Calculated properties

baddeleyite-type HfO$_2$, $\mathrm{N_{O}}$–$\mathrm{Mg_{Hf}}$, charge 0, spin 1/2, on the O site with 3 Hf at a mean 2.08 Å, about C1 symmetry, nucleus: Hf with 6 O at 2.09 to 2.19 Å and 1 N at 2.21 Å, 2.21 Å from the atom with the most spin by DD-PBE0 on HSE06 geometries → N↑ − N↓ in the atom's Voronoi cell -0.006 electrons
Si vacancy defect near the (001) Si/Si$_4$O$_5$N$_2$ interface, 3.4 Å from interface 1 on the Si side by HISS (remark: one site in one model; one charge is only metastable; a nearby site is lower; a lower state of another sort isn't counted; the same calculation in HSE06 missed its lab check) → Fermi energy relative to the Si VBM at which charge states +2 and +1 are equally stable -0.06 eV, Fermi energy relative to the Si VBM at which charge states -1 and -2 are equally stable 1.50 eV
surface reaction CHCCHCCO_ads → CHCCHC_ads + CO_ads over Rh(100) by rev-vdW-DF2 (remark: this method missed its lab check) → activation energy from the adsorbed reactant 0.52 eV, apparent activation energy relative to the gas-phase reactant -5.35 eV
O-precovered Ru(0001) (0.25 ML, hcp sites, 2×2), Hf atom (in C13H17HfO; bonded to O and 10 C, and to O of the surface) of reacted Hf(MeCp)2Me(OMe) (split into C13H17HfO (on O) and CH3 (on Ru)), adsorption density 0.57 nm⁻² by PBEsol ΔSCF on r2SCAN+rVV10 geometries (remark: its lab check passed, but had no case like this; its calibration, in a metal, may not carry over; other products may be lower; less sure for a transition metal in a compound) → BE(Hf 4f7/2) relative to the Fermi edge with single-line experimental calibration 15.79 eV